hybrid DFT (HSE06) run on YAP (yttrium orthoaluminate), substitutional Ge impurity at the O site (Ge_{O}) (5-fold site), 1 in 24 finished: cell length a = 5.482 Å, b lattice parameter = 7.360 Å, c-axis lattice parameter = 5.303 Å, ΔV/V (per-atom volumes) = 5.470 %
DFT (PBEsol) run on Sc2SbSe(001) slab (space group Pmmn, orthorhombic), 20.7 Å film finished: N(E) within ~0.2 eV of EF = 0.535 states/eV per atom
hybrid DFT (HSE06) run on W8Cr(100) slab (space group I4/mmm, tetragonal), 9.4 Å film finished: N(E) within ~0.2 eV of EF = 0.549 states/eV per atom
BEEF-vdW run on K2NaNbO4 (space group I-4), (100) surface, 5.7 Å film finished: electron affinity (EA) = 1.58 eV
DFT (LDA) run on Zr2MnIr2CuAl2 (space group P-4m2), Pt substituting for Ir (site 1 of 2), 1 in 8 finished: N(E) within ~0.4 eV of EF = 0.508 states/eV per atom
DFT (r2SCAN) run on Hf5TiNi4Zn2 (space group I4/mmm, tetragonal) finished: N(E) within ~0.4 eV of EF = 0.977 states/eV per atom
SOGGA11 run on Fe5Al8 (space group I-43m), Ni substituting for Fe (12-fold site), 1 in 10 (remark: doubtful: it includes the strain energy of another functional's geometry) finished: energy of substitution = -0.09 eV
PET-MAD-S 1.6 (machine-learned potential) run on Ti10Al3Sb3 (space group P-62m), As substituting for Sb, 1 in 6 finished: energy of substitution = -1.06 eV
hybrid DFT (HSE06) run on HfPtSe2Te2, neutral Pt antisite on the Hf site (Pt_{Hf}) in a sheet, 36-atom cell finished: computed widest band gap in the vicinity of the Fermi level = 0.847 eV, computed E_gap (HOMO-LUMO) = 0.847 eV
WC run on tetragonal rutile vanadium dioxide, substitutional S impurity at the O site (S_{O}), 1 in 16 (remark: doubtful: it includes the strain energy of another functional's geometry) finished: energy of substitution = 4.46 eV
HISS run on NaZr2TiF11 (space group C2/m, monoclinic), substitutional O impurity at the F site (O_{F}) (site 1 of 5), 1 in 22 finished: computed E_gap (HOMO-LUMO) = 2.072 eV, total magnetic moment per cell = 3 μB, maximum site-projected spin moment = 1.549 μB
hybrid DFT (HSE06) run on Ru2CoAl2 (space group I4/mmm, tetragonal) finished: N(E) within ~0.2 eV of EF = 0.158 states/eV per atom, near-EF spin polarization = 63.58 %, maximum site-projected spin moment = 2.466 μB